Simulation summary

When P on Ge's site next to a vacancy of Si in zinc-blende SiGe [F-43m] (an ordered alloy, charge 0, spin 1/2, about Cs symmetry) is calculated with PBEsol on HSE06 geometries, the total spin population on the Ge atoms is 0.62 electrons, the total spin population on the P atoms is 0.01 electrons and the total spin population on the Si atoms is 0.37 electrons.
When a vacancy of Ge in rutile GeO2 [P42/mnm] (charge -3, spin 1/2, about C1 symmetry) is calculated with HSE, the total spin population on the Ge atoms is -0.02 electrons and the total spin population on the O atoms is 1.02 electrons.